Q: What does DFT-r2SCAN give for hexagonal BaInSn (space group P6_3mc, no. 186)?
A: The resistivity at 300 K of a square wire 8 nm wide in r2SCAN is 51.4 μΩ cm.

Task: estimate the DFT-r2SCAN result for orthorhombic LaNiIrAl5 (space group Imm2, no. 44).
Answer: resistivity at 300 K of a square wire 8 nm wide in r2SCAN 29.6 μΩ cm